{"formula": "bare rutile SnO2(110)", "case": "ordered monolayer of the phosphonic acid C12H11O3P (R-PO(OH)2 → RPO3H* + H*, R = biphenyl-4-yl, H* on a surface anion), packing density 4.66 molecules/nm², 2 per supercell", "xc": "rev-vdW-DF2", "remark": "sensitive to the slab's thickness; not every molecule is bonded to the surface; protons moved, so the layer isn't quite the equation's product", "average number of bonds formed with the substrate [per molecule]": 1, "mean O_ads–Sn_surf bond length [Å]": 2.15}
{"formula": "H–Si(100)(2×1) with one Si–H bond per dimer atom", "case": "band of the Si-H stretch of SiH bonded to three Si (5 modes per cell) at the reacting site before the step Si-H* + Ir(acac)3 → Si-Ir(acac)2* + Hacac, A_cell = 1.2 nm²", "xc": "rev-vdW-DF2", "intensity-weighted harmonic frequency ΣI_iω_i/ΣI_i [cm^-1]": 2082}
{"formula": "hydroxylated α-cristobalite SiO2(101) (single silanols, 4.9 OH/nm²)", "case": "band of the bend of OH bonded to Si (the 2nd highest in wavenumber of 4 such; one mode per cell) at the reacting site after the step O-H* + Si(nPr)(OMe)3 → O-Si(nPr)(OMe)2* + MeOH, A_cell = 1.6 nm²", "xc": "DFT (PBEsol)", "remark": "not checked against measurements; the product may have lower forms", "IR intensity per cell with the field normal to the surface [km/mol]": 4.0}
{"formula": "AlIr", "sg": "Pm-3m, No. 221", "case": "Li diffusing by the vacancy mechanism, substitutional on the Ir site, paired with V_Ir", "xc": "r2SCAN meta-GGA", "remark": "this method missed its lab check; the ideal crystal is unstable in this method; may not be converged with the cell's size; an upper bound", "Q at fixed vacancy concentration [eV]": 5.03}